First-principles data

Compound & System & Theory & Remark & Result \\
\hline
clean β-Si$_3$N$_4$(0001) surface & B atom (in BF2; bonded to 2 F, and to N of the surface) of reacted BF3 (split into BF2 (on N and Si) and F (on Si)), surface concentration Γ = 0.67 nm⁻² & HSE06 ΔSCF on r²SCAN+rVV10 geometries & not checked against measurements; the surface is metastable, as it has a lower form; other products may be lower; less sure, as electrons probably drifted into a level that the hole pulls down & XPS chemical shift of B 1s vs. B bonded to 3 F in BF$_3$(g) -2.68 eV \\
Co(0001) (clean surface) & B atom (in B2H5; bonded to 4 H and B) of the adsorbed product of the step B2H6 → H* + B2H5* (B2H6 dissociates at its B-H bond), surface concentration Γ = 1.19 nm⁻² & r²SCAN ΔSCF on r²SCAN+rVV10 geometries & not checked against measurements; the product may have lower forms & B 1s binding energy shift with respect to B bound to 4 H and another B in gaseous B$_2$H$_6$ (adsorbate-free surface's work function added) -3.18 eV; initial-state contribution to the B 1s core-level shift relative to B bonded to 4 H and B in gas-phase B$_2$H$_6$ (work function of the adsorbate-free surface added) 0.13 eV; core-hole relaxation part of the work-function-corrected ΔE$_B$(B 1s) w.r.t. B attached to 4 H and B in gas-phase B$_2$H$_6$ (adsorbate-free surface's φ added) -3.31 eV \\